Calculated properties

crystal	space group	system	method	remark	result
hafnium disulphide	Pa-3	-	PET-MAD-S 1.6 (machine-learned potential)	doubtful: it includes the strain energy of another functional's geometry	energy per atom referenced to the Fd-3m structure 250.1 meV per atom
Ni12Ag3Sn	P4/mmm	-	MACE-MPA-0 (machine-learned potential)	-	heat of formation 0.14 eV atom⁻¹
Cd2GeSiN4	I-42m	+3% biaxial strain in the (001) plane	MS-B86bl	-	calculated direct gap E_g,dir 0.601 eV
In4Ta2O11	P-1	on the lattice of Bi4Ta2O11	GGA-PBEsol	doubtful	m_h* (harmonic average over directions) 3.716 m0
AgAl3	P63/mmc	on the lattice of RuAl3	SevenNet-l3i5 (machine-learned potential)	-	stiffness matrix element C11 107.3 GPa; stiffness matrix element C12 151.8 GPa; stiffness matrix element C13 86.17 GPa; stiffness matrix element C33 147.5 GPa; stiffness matrix element C44 4.66 GPa
Zr3Co4Si4	Immm	-0.8% biaxial strain in the (001) plane	PET-MAD-S 1.6 (machine-learned potential)	-	volume per atom 13.8 A^3/atom
Ba2Pt3CuSn4	P-4m2	-	r2SCAN+D3(BJ)+SOC	-	calculated band gap 0.00 eV
double perovskite LiBa2O6I	-	-	LDA	-	compression modulus 104 GPa
GaAl3P3Bi	R3m	-	GGA-PBEsol	-	heat of formation -0.29 eV atom⁻¹
TaRh2	Cmmm	-	v2-sregTM	-	density of states within about 0.2 eV of the Fermi energy 0.500 states/eV per atom
Fe3In	P63/mmc	spins 120° order	rev-vdW-DF2	-	magnetic moment 0.00 μB per atom
C4H5BrN2O	P-1	-	r2SCAN+D3(BJ)	-	unit-cell parameter a 6.232 angstrom; b lattice parameter 7.052 angstrom; mass density 2.078 g/cm³; ⟨d_NN⟩ 1.227 angstrom; shortest H–neighbor distance in the first coordination shell 1.008 angstrom; longest H–neighbour distance in the first coordination sphere 1.093 angstrom
NbW3Ni4Ge4	Pm	+1.5% biaxial strain in the (001) plane, other dimensions held	HSE	-	density of states within about 0.4 eV of the Fermi energy 0.300 states/eV per atom; ΔE vs. the undeformed cell 9.076 meV per atom; average in-plane stress (tensile positive) 6.943 GPa
CoCuAg	I4mm	at 8 GPa	r2SCAN+rVV10	-	density of states within about 0.2 eV of the Fermi energy 0.690 states/eV per atom; ⟨v_F⟩ 4.051 10⁵ m/s; spin polarization ratio near the Fermi energy -61.28 %; largest on-site spin moment 1.918 Bohr magnetons
Fr2Pd2Br3Cl3	R-3m	-	GGA-PBEsol	-	volume per atom 26.5 A^3/atom
Cd2Al2Te5	P-3m1	-	MACE-MPA-0+D3(BJ) (machine-learned potential)	without LO-TO splitting	highest Γ-point phonon frequency 343 cm⁻¹
Zn5Cu	P4/mmm	-	MACE-MPA-0 (machine-learned potential)	doubtful: the cell is unstable against strain in DFT	VRH shear modulus G 19.40 GPa; polycrystalline Young's modulus (Hill) 53.48 GPa; stiffness matrix element C11 101.7 GPa; stiffness matrix element C12 55.93 GPa; stiffness matrix element C13 60.38 GPa; stiffness matrix element C33 103.0 GPa
Ba2PdSe	R-3m	-	r²SCAN	-	heat of formation -1.39 eV atom⁻¹
In2SbAs	P-4m2	+1% uniaxial strain along [110]	r²SCAN	-	volume per atom 31.9 A^3/atom
Ca2LaIn9	I4/mmm	I4/mmm order with 56% unlike pairs	HSE	-	calculated band gap 0.00 eV
Al2B4As3PSb2	Cm	-3% uniaxial strain along [010]	r2SCANh+SOC	-	calculated band gap 0.70 eV
Ti3PtSi4	Pm	-1.5% uniaxial strain along [001]	GGA-PBEsol	-	calculated band gap 0.00 eV
In6BAs7	R3m	-	r²SCAN	-	mass density 5.476 g/cm³; ⟨d_NN⟩ 2.525 angstrom; unit-cell parameter a 4.213 angstrom; lattice parameter c 72.44 angstrom; average distance from the In site to its 4 nearest neighbors 2.616 angstrom
AgGa2PSe2	I-4m2	-0.5% biaxial strain in the (001) plane	GGA-PBEsol	-	ΔE vs. the undeformed cell 0.339 meV per atom; average in-plane stress (tensile positive) -0.411 GPa
In2Al10AsP7Sb4	Cm	-	HSE	-	calculated band gap 0.77 eV
Ir3GaC	Pm-3m	-	HSE	-	heat of formation 0.24 eV atom⁻¹
AgCuBi	I4/mmm	+1.2% uniaxial strain along [100]	HSE	-	calculated band gap 0.00 eV
La3Cu2Li4	C2/m	-	r2SCAN+SOC	-	density of states within about 0.2 eV of the Fermi energy 0.721 states/eV per atom
Cd3HgTe4	R3m	-	HSE	-	volume per atom 35.3 A^3/atom
P4SO6	P21/c	at 2 GPa	HSE06+D3(BJ)	without LO-TO splitting	highest Γ-point phonon frequency 1018 cm⁻¹
Pb2Hg2STe3	C2/m	-	LDA	doubtful: it includes the strain energy of another functional's geometry	heat of formation -0.24 eV atom⁻¹
Ba2PbZr3O9	C2	+3.6% biaxial strain in the (100) plane	PET-OMat-S+D3(BJ) (machine-learned potential)	-	ΔE vs. the undeformed cell 28.26 meV per atom; average in-plane stress (tensile positive) 7.742 GPa